DFT results

r²SCAN gives the Σ73 (981)[-111] symmetric tilt grain boundary in bcc Mo (remark: not checked against measurements) a reversible work of separation into plain, relaxed crystal faces of 4.78 J/m² and an ideal work of cleavage of the bulk crystal on the GB planes of 6.26 J/m².